Computed values

Task: estimate the RPBE//rev-vdW-DF2 result for the reaction Ru(tmm)(CO)3(g) + 1/4 chd(g) → Ru(s) + 2/3 C6H6(g) + CH3CCH(g) + 3/2 CO2(g) (chd: 1,3-cyclohexadiene, tmm: trimethylenemethane) (remark: this method missed its lab check, putting depositions too far uphill).
Answer: ΔE_elec of reaction 0.04 eV, Gibbs free energy change at 200 °C for gaseous reactants and products each at 1 bar -1.22 eV, Gibbs free energy change at 300 °C for gaseous reactants and products each at 1 bar -1.47 eV and Gibbs free energy change at 400 °C for gaseous reactants and products each at 1 bar -1.72 eV

Q: What does rev-vdW-DF2 give for the reaction MoO2(acac)2(g) + CH3CH2OH(g) → Mo(s) + 5 CH2CHOH(g) + 2 CO(g) (acac: acetylacetonate) (remark: this method missed its lab check, putting depositions too far uphill)?
A: The ΔE_elec of reaction is 8.32 eV, the Gibbs free energy change at 200 °C for gaseous reactants and products each at 1 bar is 4.02 eV, the Gibbs free energy change at 300 °C for gaseous reactants and products each at 1 bar is 3.20 eV and the Gibbs free energy change at 400 °C for gaseous reactants and products each at 1 bar is 2.39 eV.